{"formula": "As3 Co3 Ni1 S5", "sg": "R3", "case": "zinc on the cobalt site, on 1 of 6 sublattice sites", "xc": "DFT-LDA", "density of states within about 0.4 eV of the Fermi level [states/eV per atom]": 0.448}
{"formula": "Sc5 Se8", "sg": "C2/m", "case": "neutral selenium on the scandium site (site 2 of 3), 26-site supercell", "xc": "GGA-PBEsol", "density of states within about 0.4 eV of the Fermi level [states/eV per atom]": 0.263}